Computed values

In5AsSb4 (Imm2), (100) surface, 9.1 Å film | r2SCAN+rVV10 | ionization potential: 4.87 eV
InSnBi, (100) thin film, ≈9 Å thick, In → Tl substitution at the outermost In sites | hybrid DFT (HSE06) | density of states within about 0.2 eV of the Fermi level: 0.474 states/eV per atom
Zr8Ga4CN3 (P-3m1), neutral Ga vacancy (site 2 of 2), 48-atom cell | hybrid DFT (HSE06) | density of states within about 0.4 eV of the Fermi level: 0.310 states/eV per atom
SrRuPF(100) surface (P4/nmm, tetragonal), slab thickness = 4.0 Å | DFT-PBEsol | ionization potential: 4.08 eV
ordered In₀.₆₂₅Ga₀.₃₇₅Se₀.₆₂₅S₀.₃₇₅ (P3m1, trigonal), V_{Ga} (q = 0) (site 1 of 3), supercell of 48 atoms | r2SCAN+D3(BJ) (remark: doubtful: the moment doesn't fit the electron count, so bands are partly filled on this k-mesh) | net spin moment of the cell: 0.625 μB | largest spin moment on one atom: 0.053 μB
Pb3Se2Te (P-3m1) | hybrid DFT (HSE06) | calculated band gap: 0.91 eV
CaMg₂Cu₂ (C2/m, monoclinic) | DFT (r2SCAN) | formation energy: -0.08 eV/atom
Pb2O3 (R-3), Sb substituting for Pb (6-fold site), 1 in 16 | hybrid DFT (HSE06) | calculated widest gap near the Fermi level: 1.691 eV | calculated gap between filled and empty levels: 0.000 eV
LuTeH (P6̄m2, hexagonal) | vdW-DF-cx | volume: 18.0 Å³/atom
Ti₆ZnTe₂(101̄0) surface (P6̄2m, hexagonal), slab thickness = 18.3 Å | v2-sregTM | density of states within about 0.2 eV of the Fermi level: 1.038 states/eV per atom
GaAl₂C (P6₃/mmc, hexagonal), Si_{Ga}, doped with 25% silicon | DFT-PBEsol | density of states within about 0.4 eV of the Fermi level: 0.230 states/eV per atom
ordered GaP₀.₄As₀.₂Sb₀.₄(100) surface (Imm2, orthorhombic), slab thickness = 8.1 Å | r2SCAN+rVV10 | ionization potential: 4.84 eV
tetragonal zinc phosphide | r2SCAN+D3(BJ)-ATM+SOC | formation energy: -0.26 eV/atom [lab value: formation enthalpy = -159.1 kJ/mol (298 K)]
Y3PTe2 (P-3m1), (10-10) surface, 14.3 Å film | DFT (r2SCAN) | mean distance to the nearest neighbour: 2.886 Å | distance between the film's outermost nuclei: 13.59 Å | shortest distance between two atoms: 2.721 Å
Ir₃Se₂Te₄(110) surface (C2/m, monoclinic), slab thickness = 15.4 Å | DFT (r2SCAN) | work function: 5.15 eV
ZrTi₂Sn₂Se₁₀ (C2/m, monoclinic), freestanding sheet, layer count 1 | HSE06+D3(BJ) | ionization potential: 6.06 eV
SrHfP₂O₈ (C2/m, monoclinic), Oᵢ (q = 0), supercell of 36 atoms | hybrid DFT (HSE06) | calculated widest gap near the Fermi level: 5.934 eV | calculated gap between filled and empty levels: 5.934 eV
K2CrOF5 (C2/c), neutral O vacancy, 36-atom cell | hybrid DFT (HSE06) (remark: doubtful) | calculated widest gap near the Fermi level: 2.391 eV
Zr2Sn (Pnma), (100) surface, 8.9 Å film | DFT-PBEsol | surface energy: 1.78 J/m2
In4AlPSb4 (R3m), neutral P-on-In antisite (site 2 of 4), 30-atom cell, from the pure elements | PET-MAD-S 1.6 (machine-learned potential) | formation energy: 2.51 eV
Nb₄Pd₇Pt₅ (Cm, monoclinic) | optB88-vdW (remark: doubtful: it includes the strain energy of another functional's geometry) | energy of mixing from NbPt3 and NbPd3 in the Pmmn structure: -32.50 meV/atom
PbO₂ (lead dioxide), (110) thin film, ≈9 Å thick, O → S substitution at the outermost O sites | DFT (r2SCAN) | electron affinity: 6.06 eV
Ba₂Ag (P3̄m1, trigonal) | TM (remark: doubtful: it includes the strain energy of another functional's geometry) | formation energy: 0.02 eV/atom
YInS₃ (Cm, monoclinic) | r2SCAN+D3(BJ) | volume: 25.3 Å³/atom